We ran MACE-MPA-0 (machine-learned potential) on In8AgCuAu2 [I4/mmm] and found that its enthalpy of formation is -0.13 eV/atom.